First-principles data

When the La-Cu-Ga compound La3Cu2Ga7 [R-3m] is calculated with r2SCAN, the 4s orbital population per Ga atom (occupied states) is 1.1, the DOS-weighted average of E − EF over occupied Ga 4s states is -6.35 eV, the 4p orbital population per Ga atom (occupied states) is 2.1 and the DOS-weighted average of E − EF over occupied Ga 4p states is -3.09 eV.

When iron rhenium fluoride (FeReF6) [C2/m] is calculated with r2SCAN+U, the shortest Re–F distance is 1.96 Å and the shortest Fe–F distance is 2.05 Å.

We ran HSE06 on Cu3GaS4 [I-42m] and found that its calculated band-gap energy is 0.00 eV.

When Ca1 Cu1 Ge2 O6 [P21/c] is calculated with r2SCAN+U, the average spin moment ms per Cu site including the moments it induces is 1 Bohr magnetons.

When Sc5Sn3P [P63/mcm] is calculated with HSE06, the maximum magnitude of the atomic-sphere moment μ(Sc) is 0.21 Bohr magnetons.

We ran r2SCAN on magnesium nickel boride (Mg3Ni7B2) [R-3m] and found that its ΔEf is -0.30 eV atom⁻¹.

When Rb6OBr4 [R-3c] is calculated with r2SCAN+rVV10 shifted to the HSE06 gap, the direct absorption edge (α = 1 μm⁻¹) is 2.99 eV, the calculated blueshift of the absorption onset from the bandgap is 0.13 eV, the direct absorption edge (α = 10 μm⁻¹) is 5.93 eV, the direct-transition absorption coefficient α(589 nm) is 0.00 per μm and the ideal PCE at 0.5 μm absorber thickness (direct transitions only) is 4.1 %.

We ran r2SCAN on the Ca-Mg compound Ca5Mg4 [C2/m] and found that its C11 is 52.2 GPa, its C12 is 5.9 GPa, its C13 is 13.1 GPa, its C22 is 52.2 GPa, its C23 is 19.4 GPa and its C33 is 39.6 GPa.

When H10 Mn1 N4 O8 S2 [P-1] is calculated with r2SCAN+U+rVV10, the conduction-band effective mass is 0.80 m_e.

When La3 N11 Si6 [P4bm] is calculated with r2SCAN, the band gap pressure coefficient is 9.0 meV/GPa, the calculated slope of Eg versus the natural logarithm of volume is -1.45 eV, the calculated aV (lowest direct gap) is -1.44 eV and the bulk modulus under hydrostatic loading is 161 GPa.

We ran r2SCAN+rVV10 on Ba2 Br1 Lu1 S3 [P4/nmm] and found that its atomic volume is 29.9 A^3/atom.

We ran r2SCAN on the V-Rh-Pt compound VRh6Pt [P4/mmm] and found that its average Bader volume of V is 9.1 Å3, its average Bader volume of Rh is 14.2 Å3 and its average Bader volume of Pt is 15.8 Å3.

We ran r2SCAN on ordered YHf0.5Zr0.5As2 [P2/m] and found that its worst-axis ρ0λ is 17.6 ×10⁻¹⁶ Ω m².

We ran r2SCAN+U on cobalt manganese iron oxide (CoMnFeO4) [P4122] and found that its 2p orbital population per O atom (occupied states) is 5.2 and its occupied O 2p band centre relative to the VBM is -4.44 eV.

When C9H10CoO9 [P-1] is calculated with r2SCAN+U+rVV10, the hole mass mh at 2 degrees from [1−10] is 8.1 m_e.

When the Rh-Au-Bi compound RhAuBi4 [P4/mmm] is calculated with r2SCAN+rVV10, the perceptual lightness L* is 81, the redness (a*) is 4, the CIELAB b* (+ yellow, − blue) is -2 and the chroma C* is 4.